Calculated properties

Q: What does DFT-r2SCAN give for Ni₂PdVGe₂ (space group P4mm) (under 5 GPa pressure)?
A: The lowest optical phonon frequency at Γ (imaginary shown as negative) is 102.2 cm-1.

Task: estimate the HISS result for NiFe₅ (space group P4/mmm) (remark: not the ground state).
Answer: magnetic moment per atom 2.60 μB per atom